Calculated properties

Crystal, Case, Functional, Remark, "Mean shift in O 1s core-electron binding energy (ΔCEBE) across the 3 sites whose first coordination shell is 1 In, 2 Ga and 1 Zn, measured from the O average in the defect-free film [eV]"
amorphous In-Ga-Zn oxide (In:Ga:Zn = 1:3:2), O atom (of those within 4 Å) whose 1s level changes most at an O vacancy holding one H (charge +1), r2SCAN ΔSCF, "not checked against measurements; a learned potential made the glass; without the cell's charged background, about 0.2 eV higher per unit of positive charge; some sites include a lasting rearrangement of the glass", 0.44